When interstitial H in amorphous InGaZnO4 (cooled at 270 K/ps) (168-atom sample no. 8, Fermi level at the conduction band minimum, against ½H2) is calculated with HISS (remark: a learned potential made the glass; not checked against measurements), the min. E_f over sites (charge state +1) is -0.57 eV and the ΔE_f(q = -1) at the lowest-energy site, with q = -1 limited to the hydride is 0.38 eV.